In at the Σ7 [$\bar{1}$11] symmetric tilt boundary with a (321) boundary plane in bcc Mo (substituting on the most open Mo site, one solute atom per 0.93 nm²) was studied in r²SCAN (remark: this method missed its lab check), where its segregation energy from a substitutional site in bulk Mo (negative if bound) equals -0.91 eV.

Ir segregated to the coincidence interface between Mo(001) and TiN(001) (substituting on the most open Mo site, one solute atom per 0.79 nm², matched at 8:9 surface cells, rotated by 45°, TiN strained by -0.7% and -0.7%) was studied in r²SCAN (remark: not checked against measurements; an idealized interface, with no sites tried inside the TiN), where its segregation energy from a substitutional site in bulk Mo (negative if bound) equals 0.16 eV.